Formula	System	Theory	Remark	Result
freestanding rutile-type GeO₂ (P42/mnm) nanosheet with (001) faces and a thickness of 10 cation layers	cell: 2×2, cell area: 78 Å², H₂O uptake: 8 per face per cell	r²SCAN+rVV10	not checked against measurements	⟨M–OH⟩ bond length for surface OH on 1 metal center 1.87 Å; net Bader charge averaged over surface OH units each bonded to 1 metal ion -0.64 e; average M–OH bond length for surface OH coordinated to 2 cations 1.88 Å; mean Bader charge q_B of surface OH species shared by 2 metal centres -0.65 e
antipolar orthorhombic ZrO₂ (space group Pbca) in which scandium substitutes for 3.12% of the cations and hydrogen for 1.56% of the anions	fully relaxed, single Zr₃₁ScO₆₃H SQS	DFT-PBEsol	not checked against measurements	short lattice constant of the pseudocubic cell 5.020 Å; length of the middle pseudocubic axis 5.072 Å; length of the longest pseudocubic cell edge 5.243 Å